At the LDA+U level, TlCrBF6 in P1 shows a largest spin moment on one atom of 3.753 μB.
At the HSE06 level, the (11-20) surface of Li2NbVSe4 in P-6m2 (8.6 Å film) (remark: doubtful) shows an electron affinity of 4.2 eV.
At the r2SCAN+rVV10 level, NbMoCr4 in F-43m shows a density of states within about 0.4 eV of the Fermi level of 1.197 states/eV per atom.
At the HSE06 level, ordered W₀.₈₇₅Mo₀.₁₂₅ in R3̄m, No. 166 shows a density of states within about 0.4 eV of the Fermi level of 0.367 states/eV per atom.
According to HSE06, a (010) slab of InAl₄As₃Sb₂ in Cm, No. 8 (4.2 Å thick film) has a computed smallest direct gap of 2.375 eV.
At the r2SCAN+D3(BJ) level, the neutral V_Ga defect (next to 1 Ga and 3 Se) in InGa₃Se₃S in R3m, No. 160 (32-atom simulation cell, with respect to the elemental phases) shows a formation energy of 3.2 eV.
According to HSE06, YLuTa₂O₈ in I4̄, No. 82 has a median energy of the optical transitions of 10.82 eV.
Measurements on ZnGeAs2 (chalcopyrite, I-42d) find a density of 5.32 g/cm³. According to r2SCAN, ZnGeAs2 in Ama2 has a lattice constant a of 8.039 Å, a lattice constant b of 8.010 Å, a lattice constant c of 11.27 Å, a density of 5.270 g/cm³, a mean distance to the nearest neighbour of 2.423 Å and a mean distance from Ge to its 4 nearest neighbours of 2.473 Å.
At the r2SCAN level, the neutral Znᵢ defect in ordered Mg₀.₂₅Zn₀.₇₅O in Cc, No. 9 (32-atom simulation cell, with respect to the elemental phases) shows a formation energy of 4.0 eV.
According to PBEsol+DMFT, a (101) slab of Zr₃Mn₂Zn in P4/mmm, No. 123 (9.1 Å thick film) has a largest lasting moment of a d shell in the paramagnet of 3.714 μB and a largest instantaneous moment of a d shell of 3.814 μB.
At the r2SCAN level, Y substituting for Sc (site 2 of 4) in Sc6CoAg2 in Amm2 (1 in 18) (remark: doubtful: the cells may differ in a second way, such as a distortion that only some of them made, so their differences needn't come from the stated change) shows a substitution energy of 0.1 eV.
At the HSE06 level, a neutral Cu interstitial in CuCo2Te4 in I41/amd (28-atom cell) shows a density of states within about 0.4 eV of the Fermi level of 0.212 states/eV per atom.
At the r2SCAN level, the neutral V_Al defect (site 1 of 2) in LiHAlPO₅ in P1̄, No. 2 (36-atom simulation cell, with respect to the elemental phases) shows a formation energy of 13.8 eV.
According to HSE12s, a (112̄0) slab of Pd₅AgSn₃ in P6₃/mcm, No. 193 (7.9 Å thick film) (remark: doubtful: it includes the strain energy of another functional's geometry) has a surface energy of 1.2 J/m2.
At the r2SCAN level, ordered Ga₀.₇₅Al₀.₂₅Sb in P4̄m2, No. 115 shows a computed widest gap near the Fermi level of 0.692 eV and a computed gap between filled and empty levels of 0.692 eV.
At the PBEsol level, the (101) surface of Cu2ZrF8 in I422 (14.1 Å film) shows a surface energy of 0.4 J/m2.